r²SCAN predicts that an In atom (bonded to 6 O at 2.07 to 2.28 Å) in amorphous indium-gallium oxide (1:5 In:Ga) (pristine structure from quench run 1) (remark: such values missed their lab check, which had only other elements; a learned potential made the glass) has a ¹¹⁵In quadrupolar coupling constant C_Q of -213 MHz and a η (EFG) of 0.80.
r²SCAN+rVV10 gives wurtzite GaN with 8.33% Li and 8.33% Ta on the cation sublattice (single-domain, fully relaxed Ga₄₀Li₄Ta₄N₄₈ supercell, one special quasi-random structure) (remark: not checked against measurements) a stiffness coefficient C11 of 308 GPa, a stiffness coefficient C12 of 129 GPa, a stiffness coefficient C13 of 93 GPa, a stiffness coefficient C33 of 290 GPa and a stiffness coefficient C44 of 83 GPa.
r²SCAN with semicore states gives an In atom (bonded to 5 O at 2.01 to 2.27 Å) in amorphous indium-zinc oxide (2:1 In:Zn) (pristine structure from quench run 1) (remark: such values missed their lab check, which had only other elements; a learned potential made the glass) a ¹¹⁵In quadrupolar coupling constant C_Q of -280 MHz.
one-shot HSE06 on r²SCAN+rVV10 orbitals and geometries predicts that a freestanding ZrO₂ membrane with (111) faces and 5 cation layers, derived from the polar oIII polymorph (Pca2_1) (polar along c, each face carrying 4 H₂O per 46 Å² surface cell) (remark: not checked against measurements; some molecules are loosely bound and turn easily; sensitive to the arrangement of H) has an ionization potential change ΔI compared with the bare slab (bulk valence band top to vacuum level, both faces averaged) of -0.72 eV.
ωB97M-V//ωB97X-D3(BJ) gives the gas-phase dissociation GeCl3⁺ → GeCl2⁺ + Cl (remark: not checked against measurements) an energy change on dissociation at 0 K of 3.53 eV.
r²SCAN+rVV10//rev-vdW-DF2 predicts that CHC adsorbed on Cu(111) (remark: the same calculation in rev-vdW-DF2 missed its lab check) has a formation energy referenced to gas-phase CH₄ and H₂ of 3.89 eV.
harmonic transition-state theory on rev-vdW-DF2 gives CH₃CH₂C(ads) → CH₃CHC(ads) + H(ads) on Si-terminated TaSi₂(10-12) (remark: this method missed its lab check on barriers) a log10 of the forward rate constant in s⁻¹ at 200 °C of 6.4, a log10 of the forward rate constant in s⁻¹ at 300 °C of 7.5, a log10 of the forward rate constant in s⁻¹ at 400 °C of 8.3 and a base-10 logarithm of the per-site reverse rate constant in s⁻¹ at 300 °C and unit coverages of 7.2.
r²SCAN predicts that an O atom (bonded to 1 In, 1 Ga and 2 Zn; 3.46 Å from the defect) at an O vacancy (charge 0; the missing O was bonded to 2 In, 1 Ga and 1 Zn; nearest metals Ga at 1.4 Å, In at 2.0 Å, Zn at 2.5 Å, In at 2.7 Å and Zn at 3.2 Å) in amorphous InGaZnO4 (remark: not checked against measurements; a learned potential made the glass; with the core hole its sign may differ) has an initial-state O 1s core-level shift (CLS) from the mean O binding energy in the defect-free film of -0.05 eV and an initial-state O 1s core-level binding energy shift relative to the same atom in the defect-free structure of 0.13 eV.
LDA gives tetragonal (P42/nmc) ZrO₂ co-doped with 12.5 at.% La and 12.5 at.% Nb (cation basis) (σ = 0, single SQS configuration, Zr₂₄La₄Nb₄O₆₄) (remark: not checked against measurements) a smallest of the three pseudocubic lattice parameters of 5.107 angstrom, an intermediate edge length of the pseudocubic cell of 5.120 angstrom and a longest pseudocubic lattice parameter of 5.160 angstrom.
r²SCAN gives Cl at the Σ = 9 (221)[1-10] symmetric tilt grain boundary in fcc Rh (segregant areal density 1.15 nm^-2) (remark: this method missed its lab check) a minimum segregation energy over all sites, relative to the most stable bulk Rh site (negative if bound) of -1.24 eV.
PBEsol on HSE06 geometries predicts that copper on the titanium site in anatase TiO₂ (charge -1, spin 1, about D2d symmetry, nucleus: Ti with 6 O at 1.90 to 2.01 Å, 3.01 Å from the atom with the most spin, mean of 4 alike) (remark: not checked against measurements) has a CQ(⁴⁷Ti) of -7.00 MHz.
PBEsol ΔSCF on r²SCAN+rVV10 geometries gives a C atom (in C12H33HfN4; bonded to 3 H and C; C-C 1.51 Å) of reacted Hf(NEtMe)4 (turned into C12H33HfN4 (with H from the slab, on O)) on silanol-terminated α-quartz SiO₂(0001) slab (geminal SiOH: 9.7 nm⁻²) (adsorption density 0.70 nm⁻²) (remark: not checked against measurements; other products may be lower) a C 1s binding energy shift relative to C bonded to 3 H and one C in gas-phase Hf(NEtMe)4 of 0.52 eV.
transition-state theory with Eckart tunneling on PBE0-D3(BJ)//ωB97X-D3(BJ) predicts that the gas-phase reaction Ru(C2H5)Cp(CO) + Si(NH2)4 → RuH(NHSi(NH2)3)(C2H5)Cp(CO) (second reactant: a molecular model of an amino group; surface modeled: silicon nitride) (remark: not checked against measurements) has a log10 of the high-pressure-limit rate constant (cm³ molecule⁻¹ s⁻¹) at 100 °C of -27.1, a log10 of the high-pressure-limit rate constant (cm³ molecule⁻¹ s⁻¹) at 200 °C of -24.6, a log10 of the high-pressure-limit rate constant (cm³ molecule⁻¹ s⁻¹) at 300 °C of -23.0 and a log10 of the high-pressure-limit rate constant (cm³ molecule⁻¹ s⁻¹) at 400 °C of -21.9.
optB88-vdW//rev-vdW-DF2 gives Cu(cyclo[CCH2CH2CHCHCH2CH2CH])(hfac) adsorbed on Al-terminated θ-CuAl2(001) (hfac: hexafluoroacetylacetonate) (remark: the same calculation in rev-vdW-DF2 missed its lab check; the surface itself rearranges) a formation energy with Cu(s), CH₄(g), H₂O(g), HF(g) and H₂(g) as reference species of 13.88 eV.
r²SCAN on HSE06 geometries predicts that the complex formed by interstitial hydrogen and the nitrogen self-interstitial in GaN (charge +1, spin 1/2, about C1 symmetry, nucleus: Ga with 4 N at 1.89 to 1.99 Å, 2.73 Å from the atom with the most spin) has a ⁶⁹Ga quadrupole coupling constant of 48.5 MHz and a N↑ − N↓ in the atom's Voronoi cell of 0.021 electrons.
PBEsol ΔSCF on r²SCAN+rVV10 geometries gives a C atom (in C6H10; bonded to 3 H and C; one of 2 alike) of reacted 3-hexyne (inserted into a surface Si-Si bond) on H-covered Si(100)-p(2×1) with all dimers doubly occupied (one H per dimer Si) (adsorption density 0.85 nm⁻²) (remark: not checked against measurements; other products may be lower) a core-level C 1s binding-energy shift (relative to C bonded to 3 H and C in gaseous hexyne) of -1.08 eV.
rev-vdW-DF2 gives O on N's site beside a vacancy of N in free-standing monolayer h-BN an equilibrium charge state at midgap of 0.00 e.
HSE06 on r²SCAN geometries predicts that an O atom (bonded to 1 In and 2 Zn; 2.55 Å from the defect) at interstitial H (charge -1; as H on metal; nearest metals Zn at 1.6 Å, Zn at 1.6 Å, In at 2.7 Å, Zn at 3.1 Å and Zn at 3.2 Å) in amorphous 1:3:6 indium-gallium-zinc oxide (remark: such values missed their lab check; a learned potential made the glass; usually not the lowest form at this charge; includes a lasting rearrangement of the glass) has a ¹⁷O QCC (C_Q) of 4.07 MHz.
one-shot HSE06 on r²SCAN+rVV10 orbitals and geometries gives a free-standing (101) slab of tetragonal (P42/nmc) HfO₂ with 2 cation layers (both surfaces with 4 × (2 F in place of one O) per 45 Å² cell each, indexed to a 3.6 Å × 3.6 Å × 5.2 Å cell) (remark: not checked against measurements; the film left that phase as it relaxed, and what it became depends on the search; the phase may yet survive in DFT) a slab excess energy over the bulk crystal and isolated HF and H₂O at 0 K, divided by the combined area of both faces of -1.160 J m⁻², a relative energy ΔE with the bulk m-phase (P21/c) and isolated HF and H₂O at 0 K as reference states of -653.8 meV per cation and an oxygen-to-fluorine substitution energy of the bare film per O replaced by 2 F (reactant HF, byproduct H₂O, negative if favorable) of -1.605 eV.
rev-vdW-DF2 gives SiH₃I* dissociation into SiH₃* and I* on Si-terminated C54 TiSi₂(111) with 15.4 Si adatoms per nm² (simulation cell of 1.36 nm² in the surface plane) (remark: not checked against measurements; the surface itself rearranges; the layer rearranges into a lower form than its reference; the layer is metastable) a ΔE of reaction with adsorbates at infinite separation of -1.58 eV.
r²SCAN ΔSCF on r²SCAN+rVV10 geometries gives a surface Ni atom (bonded to 4 Si, and to C of the adsorbate; 0.1 Å above the adsorbate-free surface's top heavy atom) beside reacted hexafluorobutadiene (split into C4F5 (on Ni and Si) and F (on Si)) on bare (010) surface of NiSi (space group Pnma, b < a and b < c) (adsorption density 0.89 nm⁻²) (remark: its lab check passed, but had no case like this; the thin slab distorts; the surface is metastable, as it has a lower form; its calibration, in a metal, may not carry over; other products may be lower) a Ni 2p3/2 core-level binding energy (CLBE, Fermi-level reference, aligned to one measured peak) of 853.27 eV.
LDA on r²SCAN+rVV10 geometries predicts that La(Hf) substitutional point defect at the 180° domain wall with (010) wall plane in FE orthorhombic Pca2_1 Hf₀.₅Zr₀.₅O₂ (with the tetragonal pattern kept and the polar layers in register, cations ordered in planes that alternate along c, at -2% biaxial strain across the polar axis, charge -1, defect at (0, 0, 0) of the non-polar parent's cell, one defect per 53 Å² of wall, wall moving with oxygen staying in its cation tetrahedron) (remark: not checked against measurements) has an Eb of the pristine domain wall (same wall area) of 0.204 eV.
ωB97M-V/SMD//B3LYP-D4 predicts that the second intermediate in the aqueous oxidation of the Si-Ge bond of SiH2(OH)-Ge(SiH3)3 (a cluster model of SiGe) by H2O2 (3 further explicit waters, etchant at 1 mol/L, multistep oxidation; at this point: adduct) has a Si-Ge WBO (bond to leaving group) of 0.93, an IAO-derived charge of the silicon center of 0.87 e and a leaving-germanium IAO charge of -0.32 e.
r²SCAN-D4//ωB97X-D3(BJ) gives the reactant complex of the gas-phase abstraction ZrF4 + SiH3 → ZrF3 + SiH3F (doublet) (remark: not checked against measurements) a H(298 K) − ΣH(free reactants, 298 K) of -16.5 kJ mol⁻¹.
harmonic transition-state theory on RPBE//rev-vdW-DF2 predicts that the elementary step CNH* + * → CN* + H* on Mo(110) has a log10 of the forward rate constant in s⁻¹ at 200 °C of 5.6, a log10 of the forward rate constant in s⁻¹ at 300 °C of 6.9, a log10 of the forward rate constant in s⁻¹ at 400 °C of 7.9 and a base-10 logarithm of the per-site reverse rate constant in s⁻¹ at 300 °C and unit coverages of -0.3.
PBEsol gives interstitial-site O at the 77° asymmetric boundary joining (9 -5 -4 -3) and (-3 8 -5 -7) grain surfaces in Ru (hcp) (116 sites prescreened with a machine-learned potential, this one at rank 110 from the most stable, 1.09 solute atoms per square nanometre) (remark: not checked against measurements) a solute energy relative to that at its most favourable site in bulk Ru (negative values indicate a segregation tendency) of -0.07 eV.
PBEsol ΔSCF on HSE06 geometries gives a Zr atom (bonded to 6 O at 2.03 to 2.23 Å; 2.5 Å from the defect's centre; 1.0 Å into the orthorhombic Hf0.5Zr0.5O2 from the interface) at an O vacancy (charge 0; 0.3 Å into the orthorhombic Hf0.5Zr0.5O2 from the interface) in a stack of amorphous SiO₂ with an orthorhombic Hf₀.₅Zr₀.₅O₂(100) overlayer (remark: atoms' shifts narrowly missed their lab check; one small model of the interface; the alloy is an ordered stand-in) a core-level Zr 3d binding-energy shift (relative to the mean line inside the orthorhombic Hf0.5Zr0.5O2 without the defect) of -0.12 eV, an initial-state part of the Zr 3d shift (relative to the mean line inside the orthorhombic Hf0.5Zr0.5O2 without the defect) of -0.22 eV and a final-state (screening) component of the Zr 3d binding-energy shift with respect to the mean peak position inside the orthorhombic Hf₀.₅Zr₀.₅O₂ without the defect of 0.10 eV.
B2GP-PLYP-D3(BJ)//ωB97X-D3(BJ) predicts that the gas-phase dissociation B(OEt)3 → B(OEt)2 + OEt (remark: not checked against measurements; a structure keeps a stray imaginary mode) has a dissociation energy at 0 K of 5.74 eV.
r²SCAN + one-dimensional multiphonon theory with HSE06 coupling gives copper on the indium site in bixbyite In₂O₃ (In site with O coordination number 6 and average bond distance 2.19 Å, supercell moment 2 μB for charge 0, 1 μB for charge -1, metastable atomic arrangement for charge 0) (remark: the host also self-traps holes; from an extrapolated curve; other routes probably dominate; near or past the s-wave limit, so it only shows fast capture; such values missed their lab check badly, and real capture can be far faster) a σp (direct multiphonon, 300 K, q = -1) of 4.9e-15 cm².
LDA gives wurtzite Al₀.₇₅Sc₀.₂₅N in which Mg replaces 12.5% of the cations and 4.17% of the N sites are left vacant for charge compensation (σ = 0, single SQS configuration, Al₃₀Sc₁₂Mg₆N₄₆) (remark: the same calculation in r2SCAN+rVV10 missed its lab check) a squared thickness-mode coupling factor k_t² of 27.2 %.
r²SCAN+rVV10 predicts that CH₄/MgO(100), clean surface (adsorbed without dissociation, 0.71/nm²) has an energy cost of deforming the surface to its adsorbed geometry of 0.00 eV, an adsorbate strain energy (distortion/interaction analysis) of 0.00 eV, an interaction energy (E_int) of the distorted fragments, adsorbate and surface of -0.18 eV, an Ec^nl contribution to E_ads of -0.09 eV, a change in vibrational zero-point energy (ZPE) due to adsorption of 0.03 eV and a top harmonic vibrational wavenumber of the adsorbate of 3146 cm^-1.
HSE06+D3(BJ)//r²SCAN+rVV10 predicts that Rh_6 cluster on monolayer MoS₂ (unreacted with the surface) (remark: the same calculation in r2SCAN+rVV10 missed its lab check; the flat form isn't level) has an energy of the heaped or upright form less the flat-lying form of -0.39 eV.